Computed values

[r2SCAN] LaCo2C2 (I4/mmm), neutral La vacancy, 25-atom cell, from the pure elements (remark: doubtful: it includes the strain energy of another functional's geometry): ΔEf = 1.57 eV
[PBEsol] S (P3121), neutral O interstitial, 24-atom cell, from the pure elements: ΔEf = -1.09 eV